Calculated properties

Task: estimate the HSE06 hybrid DFT result for an O vacancy near the interface of amorphous Al2O3 on ZnO(11-20) (3.8 Å into the ZnO from interface 1, at a site bonded to 4 Zn) (remark: one site in one model; shallow levels aren't counted).
Answer: lowest-energy charge state with the Fermi level at the ZnO valence band edge 2 e and q (EF at ZnO CBM) 0.00 e